Simulation summary

Q: What does GGA-PBEsol give for SnSi2N4 [P21/m]?
A: The bulk modulus B is 194 GPa.

Q: What does GGA-PBEsol give for intermetallic Zr3RhCo2Ga3 [P-62m]?
A: The bulk modulus B is 164 GPa.

Task: estimate the EAM (force field) result for intermetallic Ti4Al3 [P63/m].
Answer: bulk modulus B 77 GPa

Task: estimate the PET-OMat-S (machine-learned potential) result for intermetallic CrCo5Al4 [P4/mmm].
Answer: bulk modulus B 182 GPa